* GaAlAs2 (Cm): r²SCAN mean distance from the As site to its 4 nearest neighbours 2.457 Å